1. AuHf8Ru3 [P4/mmm, No. 123]: r2SCAN crystal density 14.09 g/cm^3, average nearest-neighbor distance 2.840 Å, lattice parameter a 3.237 Å, lattice constant c 21.69 Å, avg. NN distance at the Au site (8 neighbors) 2.977 Å